{"compound": "Ti3C2Si", "space_group": "P63/mmc", "system": "-0.5% uniaxial strain along [1-100]", "method": "DFT-PBEsol", "density of states within about 0.4 eV of the Fermi level [states/eV per atom]": 0.303, "energy relative to the unstrained cell [meV/atom]": 0.342, "uniaxial stress, positive in tension [GPa]": -1.752}
{"compound": "Sr2HfRuO6", "space_group": "I4/m, no. 87", "method": "LAK", "density of states within about 0.4 eV of the Fermi level [states/eV per atom]": 0.240, "spin polarisation near the Fermi level [%]": -99.89, "largest spin moment on one atom [μB]": 1.423}
{"compound": "SiGe5Sb8", "space_group": "Pm, no. 6", "method": "DFT-PBEsol", "density of states within about 0.4 eV of the Fermi level [states/eV per atom]": 0.314}
{"compound": "MgTi4O8", "space_group": "R-3m, no. 166", "system": "+1.5% equibiaxial strain in (0001)", "method": "GFN1-xTB (tight binding)", "density of states within about 0.4 eV of the Fermi level [states/eV per atom]": 0.645, "energy relative to the unstrained cell [meV/atom]": 3.217, "mean in-plane stress, positive in tension [GPa]": 3.351}